{"compound": "CdSn5S6", "space_group": "Pm", "system": "neutral Sn vacancy (site 4 of 5), 24-atom cell, from the pure elements", "method": "DFT (LDA)", "remark": "doubtful: it includes the strain energy of another functional's geometry", "formation energy [eV]": 1.89}
{"compound": "Mo3IrCuAl3", "space_group": "P3m1", "system": "neutral Ir interstitial, 32-atom cell, from the pure elements", "method": "DFT (PBEsol)", "formation energy [eV]": -2.18}
{"compound": "Na1 Sb2", "space_group": "Fd-3m", "system": "point defect Na(Sb) (q = 0), 48-atom supercell, Sb-rich conditions", "method": "DFT (r2SCAN)", "remark": "doubtful: the cell's symmetry or starting geometry may have kept it from a lower structure", "formation energy [eV]": -0.12}
{"compound": "Cu (copper)", "space_group": "Fm-3m", "system": "point defect N(i) (q = 0), 27-atom simulation cell, with respect to the elemental phases", "method": "DFT (PBEsol)", "remark": "doubtful", "formation energy [eV]": 1.95}
{"compound": "Hf3 O8 Zr1", "space_group": "P-42m", "system": "point defect Hf(i) (q = 0), 24-atom simulation cell, with respect to the elemental phases", "method": "DFT (PBE)", "remark": "doubtful", "formation energy [eV]": 4.03}
{"compound": "W3MoO12", "space_group": "P4mm", "system": "neutral Mo-on-W antisite (site 1 of 3), 32-atom cell, from the pure elements", "method": "PET-OMAD-S (machine-learned potential)", "formation energy [eV]": 0.95}
{"compound": "Cu2 In1 O4 Sc1", "space_group": "P-3m1", "system": "point defect V(O) (q = 0) (site 2 of 2), 32-atom simulation cell, with respect to the elemental phases", "method": "DFT (PBEsol)", "formation energy [eV]": 3.96}
{"compound": "B6PN5", "space_group": "P31m", "system": "neutral N interstitial, 36-atom cell, from the pure elements", "method": "MACE-MPA-0 (machine-learned potential)", "formation energy [eV]": 3.09}